Calculated properties

We ran r2SCAN on MnCu4Ga (space group Cmmm) and found that its unscreened Drude plasma energy is 6.85 eV, its smallest principal Drude plasma energy ħω_p is 6.34 eV, its energy of the lowest plasmon mode is 14.28 eV, its Q_LSP (−ε′/ε″) at 633 nm is 0.57, its opaque-surface solar absorptance α_sol is 34 % and its daylight transmittance of a 10 nm film is 34 %.
We ran r2SCAN on TaNb12Sn3 (space group Pmmm) and found that its unscreened Drude plasma energy is 2.62 eV, its smallest principal Drude plasma energy ħω_p is 2.42 eV, its energy of the lowest plasmon mode is 19.84 eV, its Q_LSP (−ε′/ε″) at 633 nm is 0.12, its opaque-surface solar absorptance α_sol is 37 % and its daylight transmittance of a 10 nm film is 18 %.